Simulation summary

C_O near the a-Al2O3/a-In3GaZn2O8 interface, at a depth of 0.3 Å in amorphous Al2O3 from interface 1 / HISS (remark: one site in one model; one charge is only metastable; includes a wider rearrangement of the stack; an unsure charge correction; the same calculation in HSE06 missed its lab check) / (+6/+4) charge transition level above the a-In3GaZn2O8 VBM: 3.24 eV